B4AlSbAs4 in Cm, no. 8
functional: GLLB-SC
theoretical smallest direct gap: 1.317 eV